DFT results

DFT (PBEsol) predicts that O2 Te1 Y2(100) surface (space group No. 139) (5.8 Å thick film) has an electron work function of 3.38 eV.